DFT results

DFT (LDA) predicts that FeCoPt (C2/m, #12) (+3% biaxial (100) strain at constant perpendicular cell length) has a net magnetization of 1.6 Bohr magnetons per atom. In the lab, unstrained MnGe (B20, P213) shows a saturation moment per atom of 0.95 μB (in a saturating field, 5 K, approximate; field-induced technical saturation above about 13 T, helimagnet, magnetization curves). DFT-PBEsol predicts that B20 MnGe (+1.5% biaxial (001) strain at constant perpendicular cell length) has a net magnetization of 1.0 Bohr magnetons per atom. DFT-PBEsol predicts that MoCrB₄ (P6/mmm, #191) (+2.25% [1-100] uniaxial strain, lateral dimensions fixed) has a net magnetization of 0.0 Bohr magnetons per atom. DFT-PBEsol gives KVSe₂ (R3m, #160) a net magnetization of 0.5 Bohr magnetons per atom.